formula; symmetry; case; method; remark; result
SnSi3O8; P3; -; GGA-PBEsol; without LO-TO splitting; top optical phonon 1189 cm-1
Rb2Na2OBr2; I4/mmm; -; PBE+D3(BJ); -; mean electron mass 0.38 m_e
CoCuSn2; P-3m1; -1% isotropic strain within the (11-20) plane; WC; -; "density of states within about 0.2 eV of the Fermi level 0.638 states/eV per atom; mean Fermi velocity 5.450 10⁵ m/s"
Ce2Cl3Br3; Pm; -3.6% uniaxial strain along [010]; PBE+D3; -; largest spin moment on one atom 0.951 μB